Calculated properties

1. Cr2Rh3Pt4 (C2/m), (001) surface, 22.9 Å film: LDA (remark: not the ground state) electronic density of states near the Fermi level (within about 0.2 eV) 1.446 states/eV per atom, spin polarisation in the vicinity of the Fermi level 22.36 %, largest single-site spin moment (m_max) 2.461 μB
2. Pd4AuSn (C2/m, no. 12), (110) surface, 10.7-Å-thick slab: r2SCAN electronic density of states near the Fermi level (within about 0.2 eV) 0.402 states/eV per atom